InGa5P2Sb4 (space group #156) (at 1 gigapascals) was studied in DFT-r2SCAN (remark: doubtful: the cell may not be fully relaxed), where its cell volume per atom equals 26 Å3/atom.
MgSnSe2 (space group #123) was studied in DFT-r2SCAN, where its DOS within ~0.2 eV of EF equals 0.042 states/eV per atom.